Crystal; Space group; Method; Result
orthorhombic BaCa2Zn4; Immm, #71; DFT-r2SCAN; "unscreened Drude plasma frequency ħω_p 4.26 eV; minimum principal-axis bare plasma energy ħω_p,min 3.67 eV; energy of the lowest plasmon mode 9.80 eV; plasmonic quality factor −ε_1/ε_2 at 633 nm 1.3; solar absorptance of an opaque sample 29 %; T_vis of a 10 nm film 44 %"
orthorhombic La3ZnN; Pnma, #62; r²SCAN+rVV10; "unscreened Drude plasma frequency ħω_p 1.61 eV; minimum principal-axis bare plasma energy ħω_p,min 1.48 eV; energy of the lowest plasmon mode 11.48 eV; plasmonic quality factor −ε_1/ε_2 at 633 nm 0.12; solar absorptance of an opaque sample 44 %; T_vis of a 10 nm film 27 %"
orthorhombic BaMg2Zn; Cmcm, #63; DFT-r2SCAN; "unscreened Drude plasma frequency ħω_p 3.50 eV; minimum principal-axis bare plasma energy ħω_p,min 2.81 eV; energy of the lowest plasmon mode 9.29 eV; plasmonic quality factor −ε_1/ε_2 at 633 nm 0.50; solar absorptance of an opaque sample 36 %; T_vis of a 10 nm film 28 %"
hexagonal Mg4IrPdSi2; P-6m2, #187; DFT-r2SCAN; "unscreened Drude plasma frequency ħω_p 4.89 eV; minimum principal-axis bare plasma energy ħω_p,min 0.68 eV; energy of the lowest plasmon mode 16.57 eV; solar absorptance of an opaque sample 47 %; T_vis of a 10 nm film 32 %; spectral width of the hyperbolic regime 0.77 eV"
tetragonal MoPd5Au4; P4/mmm, #123; DFT-r2SCAN; "unscreened Drude plasma frequency ħω_p 5.65 eV; minimum principal-axis bare plasma energy ħω_p,min 4.01 eV; energy of the lowest plasmon mode 22.53 eV; plasmonic quality factor −ε_1/ε_2 at 633 nm 0.49; solar absorptance of an opaque sample 32 %; T_vis of a 10 nm film 24 %"
Fe3NiB2; Fmm2; DFT-r2SCAN; "unscreened Drude plasma frequency ħω_p 4.12 eV; minimum principal-axis bare plasma energy ħω_p,min 4.04 eV; energy of the lowest plasmon mode 23.19 eV; solar absorptance of an opaque sample 41 %; T_vis of a 10 nm film 22 %; spectral width of the hyperbolic regime 0.00 eV"
tetragonal Ir2ZnSi; P4/mmm, #123; DFT-r2SCAN; "unscreened Drude plasma frequency ħω_p 6.12 eV; minimum principal-axis bare plasma energy ħω_p,min 5.87 eV; energy of the lowest plasmon mode 20.88 eV; solar absorptance of an opaque sample 43 %; T_vis of a 10 nm film 33 %; spectral width of the hyperbolic regime 0.00 eV"
orthorhombic ScHf3Ru4; Pmmm, #47; DFT-r2SCAN; "unscreened Drude plasma frequency ħω_p 5.02 eV; minimum principal-axis bare plasma energy ħω_p,min 4.78 eV; energy of the lowest plasmon mode 12.62 eV; solar absorptance of an opaque sample 48 %; T_vis of a 10 nm film 23 %; spectral width of the hyperbolic regime 0.00 eV"